Simulation summary

- (100) surface of Si0.5Ge0.5, reconstructed p(2×2) with buckled dimers and initially bare, after adsorbing 4.9 H per square nanometre, 1.23 nm² surface cell: r²SCAN+rVV10 (remark: from a provisional projection; one random arrangement of the alloy) ⟨ICOHP⟩ before modification (intact back bonds to Ge and Si, surface Si receiving 1 added H) -5.57 eV, mean ICOHP of the unbroken Si–Ge and Si–Si backbonds after surface modification (surface Si bound to 1 of the added H atoms) -5.31 eV